- iodine atom adsorbed on Ni/Si-terminated NiSi (111) with a prior I coverage of 6.0 per nm², surface cell area 1.16 nm²: optB88-vdW//rev-vdW-DF2 (remark: the same calculation in rev-vdW-DF2 missed its lab check on clean surfaces; the surface itself rearranges; the layer rearranges into a higher form than its reference, and a lower one may exist) E_ads (negative if bound) -1.47 eV, ΔΔE_ads vs. clean surface (positive = weaker binding) 1.33 eV
- atomic N adsorbed on GaAs(100)-(2×2), ending in As dimers with one H each, coverage of 0.78 nm⁻²: RPBE-D3//r2SCAN+rVV10 (remark: not checked against measurements; at best metastable, as a reacted form is lower in r2SCAN+rVV10; a bond of the surface opens) adsorption energy E_ads (negative = exothermic) -3.81 eV, Ead referenced to 0.5 N₂ 1.25 eV